Simulation summary

At the transition-state theory on HSE06-D3(BJ)//r²SCAN+rVV10 level, the reaction O-Fe(C5H5)* + HCOOH → O-Fe(O2CH)* + CpH (co-reactant's ligand exchange; following O-H* + FeCp2 → O-Fe(C5H5)* + CpH; the grafted Fe is bonded to one O and one OH of the surface) on hydroxylated α-cristobalite SiO2(101) with 4.9 single silanols per nm² (periodic surface cell, 1.63 nm²) (remark: r2SCAN+rVV10 missed its lab check on barriers; the products lie above the transition state) shows a log10 of the number of barrier crossings per second per free site from the gas at 1 Torr, 300 °C of 4.5, a log10 of the number of barrier crossings per second per free site from the gas at 1 Torr, 400 °C of 4.0, a log10 of the rate constant in s⁻¹ from the adsorbed state at 100 °C of 7.8, a log10 of the rate constant in s⁻¹ from the adsorbed state at 200 °C of 8.9, a log10 of the rate constant in s⁻¹ from the adsorbed state at 300 °C of 9.6 and a log10 of the rate constant in s⁻¹ from the adsorbed state at 400 °C of 10.1.
At the transition-state theory on RPBE//r²SCAN+rVV10 level, the etch step (*Ge)3GeH + NF2(g) → (*Ge)3Ge• + NHF2(g) (NF2• taking H) on Ge(111), with one H on each top Ge atom (1.25 nm² cell) (remark: r2SCAN+rVV10 missed its lab check on barriers; semilocal DFT tends to lower or remove radicals' barriers) shows a decadic logarithm of the barrier-crossing frequency per vacant site in s⁻¹ from the gas at 1 Torr and 25 °C of -3.4, a decadic logarithm of the barrier-crossing frequency per vacant site in s⁻¹ from the gas at 1 Torr and 250 °C of -0.8 and a decadic logarithm of the barrier-crossing frequency per vacant site in s⁻¹ from the gas at 1 Torr and 600 °C of 0.8.